Calculated properties

Calculations on monoclinic AgMo₅ (P2/m) with EAM (force field) yield a shear modulus (Hill average) of 99.10 GPa, a Young's modulus (Hill average) of 256.2 GPa, a Poisson's ratio (Hill average) of 0.292, a longitudinal speed of sound in a polycrystal of 5.788 km/s, a transverse speed of sound in a polycrystal of 3.135 km/s and an elastic Debye temperature of 412.2 K.